First-principles data

| compound | symmetry | system | method | remark | result | measured |
|---|---|---|---|---|---|---|
| monoclinic Ba3AuAg3 | No. 12 | - | DFT (PBEsol) | - | near-Fermi-level density of states (DOS, window half-width ≈ 0.4 eV) 0.607 states/eV per atom; VRH shear modulus G 13.38 GPa; VRH Young's modulus 34.99 GPa; Voigt-Reuss-Hill Poisson ratio ν_VRH 0.307; longitudinal sound velocity vl (polycrystalline) 2.619 km/s; transverse wave speed cT in a polycrystalline solid 1.381 km/s | - |
| orthorhombic ordered Cs0.5Rb0.5Mg2Hg2As3 | No. 69 | - | hybrid DFT (HSE06) | - | ΔEf -0.45 eV per atom | - |
| orthorhombic Mg3CdZn2O6 | No. 21 | point defect V_{Mg}^{0} (site 1 of 2), 48-site supercell | r2SCANh | - | computed largest gap near EF 2.036 eV; computed energy gap between occupied and unoccupied states 0.399 eV; net magnetic moment of the simulation cell (spin only) 2 μ_B; maximum site-projected spin moment 0.548 μ_B | - |
| EuTiO3Cl | C2/m | (110) surface, 10.7 Å film | DFT (r2SCAN) | - | surface formation energy 0.78 J/m2 | - |
| monoclinic ordered Sn0.5Ge0.5S0.75Se1.25 | No. 6 | sheet, 1 layer thick | r2SCAN+D3(BJ) | doubtful | ionization potential (IP) 6.37 eV | - |
| trigonal HfNbWC3 (11-20) surface | No. 156 | 6.3 Å thick film | DFT (PBEsol) | - | surface formation energy 3.23 J/m2 | - |
| monoclinic CoPt3Ni2Al6 | No. 12 | point defect Ge_{Al} (next to 2 Co, 2 Ni and 4 Pt), 1-in-12 replacement | DFT (r2SCAN) | not the ground state | near-Fermi-level density of states (DOS, window half-width ≈ 0.4 eV) 0.343 states/eV per atom; electron spin polarization in an energy window around EF -7.36 %; net magnetic moment of the simulation cell (spin only) 3.064 μ_B; maximum site-projected spin moment 1.471 μ_B | - |
| monoclinic Ba2CaMoO6 | No. 12 | - | DFT (r2SCAN) | - | a-axis length 10.26 Å; lattice parameter b 5.922 Å; c lattice constant 5.954 Å | - |
| tetragonal Ti4MnIr | No. 123 | - | DFT (PBEsol) | - | ΔEf -0.43 eV per atom | - |
| orthorhombic MgSnPAs | No. 24 | point defect Ca_{Mg}, 1-in-10 replacement | PET-OMAD-S (machine-learned potential) | - | energy of substitution -0.43 eV | - |
| hexagonal Y3RuAl3Sn2 (10-10) surface | No. 189 | 18.6 Å thick film | DFT (PBEsol) | - | WF 3.46 eV | - |
| tetragonal FePt2 (001) surface | No. 141 | 23.0 Å thick film | HISS | - | net spin moment 1.31 μB/atom | - |
| Bi4Ta2O11 | P-1 | Zn substituting for Bi (site 3 of 4), 1 in 8 | optB88-vdW | - | computed largest gap near EF 2.345 eV; computed energy gap between occupied and unoccupied states 0.049 eV | - |
| VNiGe | P21/m | (010) surface, 12.1 Å film | hybrid DFT (HSE06) | - | computed E_gap 0.00 eV | - |
| Zr4CoGa | P4/mcc | - | HSE03 | - | near-Fermi-level density of states (DOS, window half-width ≈ 0.4 eV) 1.063 states/eV per atom | - |
| trigonal TiPt2S5Se | No. 156 | point defect In_{Pt} (site 2 of 2), 12.5% In doping | r2SCAN+D3(BJ) | - | a-axis length 3.549 Å; c lattice constant 15.97 Å; average of the 6 shortest interatomic distances from the doping site 2.558 Å; relative change in mean atomic volume -0.319 % | - |
| orthorhombic caesium selenide | No. 43 | - | DFT (PBEsol) | - | mean atomic volume 46.0 A^3/atom | - |
| tetragonal MgZr2Mo | No. 123 | point defect H_{i}^{0}, 32-site supercell | GAM | - | near-Fermi-level density of states (DOS, window half-width ≈ 0.4 eV) 0.910 states/eV per atom | - |
| monoclinic Ca4Au5Si3 | No. 8 | point defect V_{Au}^{0} (site 3 of 5), 36-site supercell | DFT (r2SCAN) | - | mean radial displacement of the defect's first coordination shell (positive outward) -0.021 Å; greatest distance moved by any host atom 0.281 Å | - |
| orthorhombic lanthanum gallate | - | point defect Ba_{La}, 1-in-8 replacement | DFT (PBEsol) | doubtful: the moment doesn't fit the electron count, so bands are partly filled on this k-mesh | computed largest gap near EF 3.483 eV; computed energy gap between occupied and unoccupied states 0.000 eV | undoped LaGaO3 (orthorhombic perovskite, Pnma): band gap 4.4 eV |
| tetragonal Pd8In (110) surface | No. 139 | 11.8 Å thick film | DFT-LDA | doubtful: it includes the strain energy of another functional's geometry | surface formation energy 2.18 J/m2 | - |
| monoclinic La5NO2Se4 | No. 12 | - | SevenNet-0 (machine-learned potential) | - | VRH shear modulus G 30.43 GPa; VRH Young's modulus 78.81 GPa; highest Gamma-point phonon wavenumber of the calculated cell 458.9 1/cm; Voigt-Reuss-Hill Poisson ratio ν_VRH 0.295; longitudinal sound velocity vl (polycrystalline) 4.144 km/s; transverse wave speed cT in a polycrystalline solid 2.234 km/s | - |
| trigonal MoZnInF6 (11-20) surface | No. 149 | 11.0 Å thick film | N12 | - | net spin moment 0.33 μB/atom | - |
| triclinic NaFeSO4F | No. 2 | point defect H_{O} (site 4 of 4), 1-in-16 replacement | hybrid DFT (HSE06) | doubtful: it includes the strain energy of another functional's geometry | energy of substitution 4.48 eV | - |